DFT results

Task: estimate the GFN1-xTB (tight binding) result for Al3P2As (space group Imm2).
Answer: lowest optical phonon at the zone centre (negative if imaginary) 87.87 cm⁻¹